First-principles data

MgCoGa2 in P21/c by r2SCAN meta-GGA → unscreened plasma frequency 0.87 eV, Fermi-surface rms average of v_F 1.91 ×10⁵ m/s, electrical resistivity times electron MFP 140 ×10⁻¹⁶ Ω m², ω_p,min 0.78 eV, maximum plasma frequency 1.00 eV, resistivity scaling figure of merit ρλ for the best axis 110 ×10⁻¹⁶ Ω m²
AuBr in P42/ncm by r²SCAN+rVV10 → in-plane electron effective mass m*_ab 0.67 m₀, effective mass of electrons along the crystallographic c axis 0.65 m₀
ScPd8Al2 in Immm by r2SCAN meta-GGA → ΔE_f -0.73 eV per atom
tetragonal Bi1 Ga1 Ni2 Zr2 in I-42d by HSE06 hybrid DFT → calculated bandgap energy 0.59 eV